* CsZn4P3 [#123]: DFT-HSE06 calculated largest spacing between adjacent energy levels near the Fermi level 0.888 eV, calculated gap between the highest occupied and lowest unoccupied levels 0.888 eV
* Ti6CuGa2 [#189], substitutional Hf on the Ti site (12-fold site), 1/18 substitution: PET-OMat-S (machine-learned potential) substitutional energy 0.07 eV
* Rh2Al2Si [#164]: DFT-r2SCAN DOS near EF (about ±0.4 eV) 0.369 states/eV per atom
* MnCo2Pd3Ni9 [#8]: DFT-r2SCAN DOS near EF (about ±0.4 eV) 1.022 states/eV per atom, spin polarization near EF -66.70 %, maximum local spin moment 3.492 Bohr magnetons
* TaWGe [#157], substitutional Hf on the Ta site, 1/9 substitution: optPBE-vdW DOS near EF (about ±0.4 eV) 0.469 states/eV per atom
* Cs2ZnSnTe4 [I-42m], (100) surface, 9.0 Å film: HSE12s+SOC ionization potential 5.50 eV
* Zr2TiRh3 [#71], (001)-oriented surface, 7.3 Å thick layer: DFT-PBEsol WF 3.84 eV
* Co5Cu2 [#71]: DFT-r2SCAN formation energy from the elements 0.09 eV/atom
* Ti2Pd3Te8Se2 [#156], neutral Ti on the Pd site (site 3 of 3), 45-atom supercell, elemental reference states: r2SCAN+D3(BJ) formation energy -1.21 eV
* dimagnesium silicate [#36], substitutional Te on the Mg site (4-fold site), 1/20 substitution: DFT-PBEsol (remark: doubtful: the cell isn't fully relaxed) substitutional energy 8.46 eV
* Fr2RbNbTe4 [#121], (100)-oriented surface, 18.4 Å thick layer: vdW-DF-cx (remark: doubtful: the cells may differ in a second way, such as a distortion that only some of them made, so their differences needn't come from the stated change) EA 3.63 eV
* RuRhNi2Cu8 [#139]: mBEEF magnetic moment per atom 0.23 μ_B/atom
* HfPt9Zn2 [#123], neutral B interstitial, 24-atom supercell, elemental reference states: MS-PBEl (remark: doubtful: it includes the strain energy of another functional's geometry) formation energy -0.26 eV
* KNaTeBr6 [#149], neutral Li interstitial, 27-atom host supercell: SCAN total spin magnetic moment of the cell 1 Bohr magnetons, maximum local spin moment 0.114 Bohr magnetons
* NbRu2NiAl2 [#38], (010)-oriented surface, 6.3 Å thick layer: r2SCAN+rVV10 DOS near EF (about ±0.2 eV) 0.651 states/eV per atom
* TlMnCl3 [Pnma], (010) surface, 7.5 Å film: DFT-HSE06 calculated Eg 4.56 eV
* GaAl4P2Sb3 [#44], neutral Ga on the Al site (next to 1 P and 3 Sb), 30-atom host supercell: HSEsol calculated largest spacing between adjacent energy levels near the Fermi level 1.302 eV, calculated gap between the highest occupied and lowest unoccupied levels 1.302 eV
* Zr4Al [#87], (001)-oriented surface, 8.5 Å thick layer: DFT-PBEsol WF 3.77 eV
* Ca2AgGaSe4 [#121]: DFT-HSE06 elastic modulus C33 50.69 GPa, elastic modulus C44 6.29 GPa, ν_VRH 0.417, longitudinal wave velocity of the polycrystalline aggregate 3.559 km s⁻¹, transverse elastic wave velocity in the polycrystal 1.344 km s⁻¹, ΘD (elastic) 145.7 K
* Ni2BiSbAs2 [P21]: PET-OMat-S (machine-learned potential) formation energy from the elements -0.13 eV/atom
* Hf2ZrNi4Sb4 [#121], neutral Sb on the Hf site, 33-atom supercell, elemental reference states: r2SCAN+rVV10 (remark: doubtful: it includes the strain energy of another functional's geometry) formation energy 3.33 eV
* SiS2 [Pna21], (110) surface, 13.9 Å film: DFT-r2SCAN surface energy γ 0.63 J/m^2
* K3NiO2 [#136], (100)-oriented surface, 6.0 Å thick layer: DFT-HSE06 maximum local spin moment 0.928 Bohr magnetons
* TiAl3-type Pd3In, substitutional Si on the Pd site (site 2 of 2), 1/24 substitution: DFT-r2SCAN (remark: doubtful) substitutional energy 0.48 eV